Simulation summary

1. rhombohedral YOF in R3̄m, #166, Ni_Y: DD-RSH-CAM r_min(Ni–F), charge state q = +2 1.99 Å, off-centre displacement of the Ni atom at charge +2 0.63 Å, r_min(Ni–O), charge state q = 0 1.86 Å, off-centre displacement of the Ni atom at charge 0 0.66 Å, r_min(Ni–O), charge state q = -1 2.00 Å, off-centre displacement of the Ni atom at charge -1 0.48 Å